Computed values

crystal, space group, system, method, calculated band-gap energy [eV]
orthorhombic Rh5Nb(100) surface, Cmmm, slab thickness = 7.7 Å, LDA, 0.0
SrCd6Zn2Ag2, Amm2, -, vdW-DF-C09, 0.0
trigonal ordered Rb0.5K0.5CdAs(11-20) surface, P-3m1, slab thickness = 9.0 Å, HSE, 1.3
monoclinic HgFr4As2, C2/m, -, HSE, 0.7
hexagonal Zn3Ti(0001) surface, P63/mmc, slab thickness = 6.4 Å, HSE, 0.0
tetragonal Ga4Ti2Ca, I4/mmm, -, HSE03, 0.0
MoTa3, -, "thin (100)-oriented layer, t_film ≈ 9 Å, surface ∥ parent {110}_cubic, outermost Mo → V", HISS, 0.0
Ni2AgSi, -, "(110) film, about 8 Å thick (on the ordered crystal's own axes)", HSE, 0.0